DFT results

HSE06 hybrid DFT run on α-Al2O3 in R-3c, O_i–Si_Al, charge 0, spin 1/2, about C1 symmetry, nucleus: Al with 6 O at 1.83 to 2.06 Å, 2.31 Å from the atom with the most spin (remark: this charge is never the stable one; the isotropic part lacks core polarization) finished: ²⁷Al isotropic hyperfine coupling constant = -20.1 MHz, ²⁷Al anisotropic hyperfine constant b (A∥ = a + 2b) = 0.85 MHz
r2SCAN on HSE06 geometries run on wurtzite AlN in P63mc, B on Al's site next to B on Al's site, charge -1, spin 1/2, about C1 symmetry, nucleus: Al with 4 N at 1.88 to 1.93 Å, 2.47 Å from the atom with the most spin (remark: this charge is never the stable one; the isotropic part lacks core polarization) finished: ²⁷Al isotropic hyperfine coupling constant = -11.6 MHz, ²⁷Al anisotropic hyperfine constant b (A∥ = a + 2b) = 5.64 MHz